{"formula": "La₄AsTe₃", "sg": "Cmmm", "xc": "HSE06 hybrid DFT", "calculated electronic band gap [eV]": 0.00}
{"formula": "Hg₆SSe₄Te", "sg": "P3m1", "xc": "r2SCAN meta-GGA", "remark": "without LO-TO splitting", "maximum zone-center phonon frequency (no LO-TO splitting) [1/cm]": 245}
{"formula": "Mo₂SSe₂Te", "sg": "Pm", "xc": "r2SCAN+D3(BJ)", "calculated electronic band gap [eV]": 0.89}
{"formula": "Y8Si5C", "sg": "I-4", "case": "+2.4% biaxial strain in the (001) plane, other dimensions held", "xc": "r2SCAN+SOC", "N(E) within ~0.4 eV of E_F [states/eV per atom]": 0.348, "strain energy [meV per atom]": 14.84, "mean in-plane stress (negative in compression) [GPa]": 3.945}
{"formula": "MgMo₂Se₄ (magnesium molybdenum selenide)", "sg": "Fd3̄m", "xc": "r2SCAN meta-GGA", "remark": "not the ground state; without LO-TO splitting", "maximum zone-center phonon frequency (no LO-TO splitting) [1/cm]": 278}
{"formula": "NiAu₇ intermetallic", "sg": "Fm3̄m", "xc": "SCAN", "N(E) within ~0.2 eV of E_F [states/eV per atom]": 0.395}
{"formula": "FrRbAg₂Te₂ (francium rubidium silver telluride)", "sg": "P3̄m1", "case": "under 3 GPa pressure", "xc": "HISS", "volume [Å3/atom]": 33.2}
{"formula": "Mo₃Se₂Te₄", "sg": "P3m1", "xc": "r2SCAN+rVV10", "remark": "doubtful: two programs disagree under rVV10", "unit-cell edge length c [angstrom]": 21.42}
{"formula": "Sn4PbSeTe4", "sg": "R3m", "xc": "DFT (PBEsol)", "volume [Å3/atom]": 30.5}
{"formula": "Cu₅Ge (copper germanide)", "sg": "C2/m", "xc": "BLYP", "N(E) within ~0.2 eV of E_F [states/eV per atom]": 0.321}
{"formula": "orthorhombic cesium lead bromide", "sg": "Pnma", "case": "uniaxial strain ε = -0.8% along [001]", "xc": "r2SCAN meta-GGA", "strain energy [meV per atom]": 0.138, "axial stress under uniaxial loading (tensile positive) [GPa]": -0.148}
{"formula": "LuSbO₄", "sg": "C2/m", "xc": "r2SCANh+SOC", "calculated electronic band gap [eV]": 4.09}
{"formula": "YRuSi (yttrium ruthenium silicide)", "sg": "P4/nmm", "xc": "DFT-LDA", "N(E) within ~0.2 eV of E_F [states/eV per atom]": 0.681}
{"formula": "In₂MnS₂Se₂", "sg": "P1", "case": "constrained to the MnGa₂S₂Se₂ lattice", "xc": "HSE06 hybrid DFT", "lowest zone-center optical phonon frequency (negative if imaginary) [1/cm]": 72.00}
{"formula": "VPdS₂ (vanadium palladium sulfide)", "sg": "R3̄m", "xc": "AM05", "volume [Å3/atom]": 15.1}
{"formula": "LaY₃C₈ (lanthanum yttrium carbide)", "sg": "Immm", "xc": "DFT (PBEsol)", "N(E) within ~0.4 eV of E_F [states/eV per atom]": 0.283, "shear modulus (VRH average) [GPa]": 37.84, "E_VRH [GPa]": 102.5, "highest zone-center phonon frequency of the computed cell [1/cm]": 1668, "ΔH_mix relative to YC₂ (I4/mmm) and LaC₂ (I4/mmm) [meV per atom]": 28.46, "Poisson's ratio (Hill)": 0.354}
{"formula": "tantalum phosphide", "sg": "I4₁md", "case": "uniaxial strain ε = -2.4% along [110]", "xc": "r2SCAN meta-GGA", "strain energy [meV per atom]": 12.01, "axial stress under uniaxial loading (tensile positive) [GPa]": -10.44}
{"formula": "NOClF4", "sg": "I4cm", "xc": "HSE06+D3", "lowest zone-center optical phonon frequency (negative if imaginary) [1/cm]": -69.45}
{"formula": "KIO3", "sg": "P63", "xc": "HSE06 hybrid DFT", "calculated electronic band gap [eV]": 5.92, "measured": "KIO3 (P1): optical gap = 4.02 eV (single crystal, 298 K, optical absorption edge)"}
{"formula": "chalcopyrite Ga2PAs", "sg": "I-42d", "xc": "DFT (PBEsol)", "enthalpy of formation [eV per atom]": -0.36}
{"formula": "ScAl₂B₆ (scandium aluminum boride)", "sg": "P6/mmm", "xc": "r2SCAN meta-GGA", "N(E) within ~0.2 eV of E_F [states/eV per atom]": 0.173}
{"formula": "RbSrIrH₆ (rubidium strontium iridium hydride)", "sg": "F4̄3m", "xc": "SevenNet-l3i5 (machine-learned potential)", "lowest zone-center optical phonon frequency (negative if imaginary) [1/cm]": 77.21}
{"formula": "SnGe₃SeTe₃", "sg": "Pm", "case": "(001) in-plane biaxial strain of -1.5%, no out-of-plane cell relaxation", "xc": "HSE06 hybrid DFT", "calculated electronic band gap [eV]": 0.37}
{"formula": "Cd₄S₃Se", "sg": "I4/mmm", "xc": "PET-MAD-S 1.6 (machine-learned potential)", "lowest zone-center optical phonon frequency (negative if imaginary) [1/cm]": 53.80}